Calculated properties

Calculations on Mo(CH2CHCHCH2)3 adsorbed on Mo(110) precovered with 1.7 CH2CHCHCH2 per nm² (1.75 nm² cell) with optB88-vdW//rev-vdW-DF2 (remark: the same calculation in rev-vdW-DF2 missed its lab check on clean surfaces; an adsorbed state may be short-lived) yield an adsorption energy difference from the bare surface (positive if weaker) of 2.52 eV.
Calculations on the N_i defect in hexagonal V2AlC (vanadium aluminum carbide) in P6_3/mmc, hexagonal (in 1 bar NH3 + 1 bar H2, provided no compound precipitates) with RPBE on rescaled r2SCAN geometries (remark: not checked against measurements) yield a common logarithm of the equilibrium N-to-host atom ratio in solid solution at 100 °C of -3.2.
With HSE06, we obtain for the Nb_Bi defect in monoclinic BiSbTe3 in P2/m, monoclinic (ordered alloy) (remark: an unsure finite-size correction; spin-orbit coupling matters here, and is left out; less sure for a partly filled d or f shell; a charge may not be stable; this method missed its lab check) a trap level Et − Ev (+1/+2) of 0.13 eV, a trap depth Ec − Et (+1/+2) of 0.50 eV, a trap level Et − Ev (0/+1) of 0.27 eV, a trap depth Ec − Et (0/+1) of 0.36 eV, a trap level Et − Ev (-1/0) of 0.52 eV and a trap depth Ec − Et (-1/0) of 0.11 eV.
Calculations on a Zn atom (bonded to 4 O; 2.95 Å from the defect) at interstitial H (charge -1; as a hydroxyl; nearest metals Ga at 2.4 Å, In at 2.8 Å, Zn at 2.9 Å, Zn at 3.0 Å and Ga at 3.6 Å) in amorphous multicomponent oxide with In, Ga and Zn cations in a mole ratio of 3:2:1 with r²SCAN (remark: not checked against measurements; a learned potential made the glass; it may ionize in a larger cell; metals trap two of the electrons, and in HSE06 such forms are almost never as stable as charge +1; includes a lasting rearrangement of the glass; without the cell's charged background, about 0.2 eV higher per unit of positive charge; with the core hole its sign may differ) yield an initial-state ΔBE(Zn 1s) vs. the Zn mean in the defect-free film of 0.20 eV and a ΔEB(Zn 1s, initial state) with respect to the same site in the defect-free cell of 0.25 eV.
With r2SCAN+rVV10, we obtain for the etch step CH3Cl(g) → CH3 (on 1 Si) + Cl (on 1 Si) (CH3Cl breaking its C-Cl bond) on bare Si(111)-(2×2) with adatoms and rest atoms (surface area of 1.54 nm² per cell) (remark: not checked against measurements) an activation energy from the adsorbed state of 0.40 eV, a transition-state energy relative to the separated reactants of 0.03 eV, a reverse activation barrier, Ea,rev of 3.47 eV and a highest overall barrier between any state and a later state on the energy profile of 0.40 eV.
With r²SCAN, we obtain for an O atom (bonded to 3 In at 2.06 to 2.20 Å) in a-In-Zn-O (cation ratio In:Zn = 5:1) (undefected host, quenched structure no. 3) (remark: such values missed their lab check; a learned potential made the glass) a ¹⁷O quadrupole coupling C_Q (eQV_zz/h) of 3.95 MHz and a quadrupole asymmetry parameter η of 0.37.
With GGA-PBEsol, we obtain for the band of the antisymmetric Ti-N stretch of NH bonded to three Ti (mixed with the antisymmetric Ti-N stretch of N bonded to Mo and three Ti; 13 modes per cell) at the reacting site after the step N-H* + MoO2Cl2 → N-MoO2Cl* + HCl on TiN(111) terminated with a complete NH layer continuing the N sublattice (in-plane cell area of 0.9 nm²) (remark: such values missed their lab check in r2SCAN+rVV10; an idealized termination; the product may have lower forms; less sure, as it couples to atoms that were held) an intensity-weighted average harmonic wavenumber of 430 cm^-1.
With CCSD(T) with measured sublimation enthalpies, we obtain for the reaction PtF6(g) + 3 Zn(C2H5)2(g) → Pt(s) + 3 Zn(g) + 6 C2H4(g) + 6 HF(g) a heat of reaction at 298 K (ΔH) of -5.08 eV.